{"formula": "H_i close to the Si(001)–SiO₂ boundary", "case": "on the a-SiO₂ side, 2.7 Å from interface 1, bonds: 1 O at charge +1, 1 Si at charge -1", "xc": "HSE06", "remark": "one site in one model", "net spin moment (charge state 0) [μB]": 1, "intrinsic atomic orbital (IAO) charge of the H atom (charge state 0) [e]": 0.01, "largest Hirshfeld spin of one atom, on H (charge state 0) [μB]": 0.75}
{"formula": "Ga vacancy near the interface between Al₂O₃ and As-terminated In₀.₅Ga₀.₅As(001)", "case": "5.4 Å deep in In₀.₅Ga₀.₅As, measured from interface 1 (upper As-terminated (001) face of In₀.₅Ga₀.₅As against Al₂O₃), 4 As neighbours", "xc": "HSE06", "remark": "one site in one model", "net spin moment (charge state -1) [μB]": 0.00, "shortest distance across the vacancy, As-As (charge state -1) [Å]": 2.58}
{"formula": "C on Si's site with added H near the interface of nitrided SiO2 on 4H-SiC(11-20)", "case": "site 2.3 Å into 4H-SiC from slab interface 1", "xc": "HSE06", "remark": "one site in one model; the passivant doesn't stay bonded at the defect", "net spin moment (charge state +1) [μB]": 0.00}
{"formula": "one H atom on unsupported pristine monolayer WS₂ in the 1H phase", "case": "at the transition state for permeation", "xc": "rev-vdW-DF2 on r2SCAN+rVV10 geometries", "remark": "bonds of the sheet break open", "net spin moment [μB]": 1}